formula & space group & system & functional & result \\
\hline
Mg2SnZn3S3Se3 & P31m & (10-10) surface, 12.1 Å film & PBE & specific surface energy 0.21 J/m^2 \\
orthorhombic Ta$_{2}$HfSi$_{6}$(001) surface & C222 & 19.9 Å thick & PBEsol & N(E) within ~0.2 eV of E$_{F}$ 0.422 states/eV per atom \\
cubic Al$_{2}$PdAg(110) surface & Fm$\bar{3}$m & 11.1 Å thick & r2SCAN & work function Φ 4.65 eV \\
SnPbTe2 & P4/mmm & - & SevenNet-l3i5 (machine-learned potential) & Voigt–Reuss–Hill shear modulus 21.83 GPa; Young's modulus (Voigt–Reuss–Hill average) 55.05 GPa; E$_{mix}$ (ref. SnTe and PbTe, both Fm$\bar{3}$m) 3.312 meV per atom; Poisson's ratio ν$_{H}$ in the Hill approximation 0.261; longitudinal sound velocity v$_{l}$ (polycrystalline) 3.095 km s⁻¹; transverse sound velocity v$_{t}$ of the polycrystalline aggregate 1.760 km s⁻¹ \\